Formula & Space group & Case & Functional & Remark & Result \\
\hline
gas-phase reaction Si(CH3)3(OCH3) + cyclo[NHSiH2NHSiH2] → Si(CH3)3(cyclo[NSiH2NHSiH2]) + CH3OH & - & second reactant: a molecular model of a silazane ring of two Si; surface modeled: silicon nitride & r²SCAN-D4//ωB97X-D3(BJ) & not checked against measurements; a structure keeps a stray imaginary mode & activation enthalpy at 298 K relative to the separated reactants on the singlet surface 138.2 kJ mol⁻¹ \\
gas-phase dissociative electron attachment e⁻ + RhCp(CO)(SMe2) → Rh(CO)(SMe2)⁻ + Cp & - & - & r²SCAN-D4//ωB97X-D3(BJ) & not checked against measurements & 0 K thermochemical limit for the reaction 2.26 eV \\
W & Im$\bar{3}$m & - & PBEsol + non-self-consistent spin-orbit coupling on rescaled r²SCAN geometries & not checked against measurements & bulk Sharvin conductance per unit area in the [001] direction at room temperature 0.890 ×10¹⁵ S/m² \\
2H-WSe$_{2}$ (P63/mmc) substitutionally doped with nitrogen to 5.0×10²⁰ cm⁻³ (1.56% of the selenium sites) & - & bulk layered crystal, periodic array of neutral dopants, at the undoped r2SCAN+rVV10 lattice, no spin-orbit coupling & r²SCAN on r²SCAN+rVV10 geometries & not checked against measurements & calculated band gap E$_{g}$ of the undoped host 1.136 eV \\
Zr$_{2}$Al$_{2}$O$_{7}$ (amorphous) & - & reaction Zr-O + H2O → Zr-OH + H-O of one molecule with one Zr-O bond, at one 2.28 Å bond picked as typical, with the attacked Zr bonded to 8 O, and the leaving O to 2 Al and 2 Zr at angles of 99°, 102° and 135° to the bond & PBE0-D3(BJ) on r²SCAN+rVV10 geometries & not checked against measurements; a learned potential made the glass; other bonds change too; the search is unsure in glasses with a metal & E(pre-reaction complex) − E(empty glass) − E(free molecule) 1.81 eV \\
Ce-doped t-ZrO$_{2}$ (P42/nmc, 12.5% cation substitution, dopants clustered on adjacent sites) & - & stress-free, Zr28Ce4O64 cell & HSE06 on r²SCAN+rVV10 geometries & the same calculation in r2SCAN+rVV10 missed its lab check & ΔE vs. Pca2_1 14.8 meV per formula unit \\
non-polar Pbcn phase of Hf$_{0.5}$Zr$_{0.5}$O$_{2}$ with 12.5% of the cations replaced by Sc and 12.5% by Nb & - & stress-free, one quasi-random Hf12Zr12Sc4Nb4O64 cell & r2SCAN meta-GGA & not checked against measurements & ΔE vs. Pca2_1 16.7 meV per formula unit \\
4H-SiC & - & Ca at the Si position, on the 2a site with 4 C neighbours at a mean 1.88 Å & r²SCAN with HSE06 band edges & - & E$_{ZPL}$ (hole capture, initial charge -2) 1.74 eV; reorganisation energy λ for hole capture by a centre of charge -2 0.28 eV; average phonon energy ⟨ħω⟩ for hole trapping at a defect of charge -2 66 meV; lower limit of the Huang-Rhys parameter for hole capture at q = -2 4.3; classical hole capture barrier from the configuration coordinate diagram (initial charge -2) 1.86 eV; free-to-bound emission linewidth at room temperature (hole capture in charge state -2) 0.35 eV \\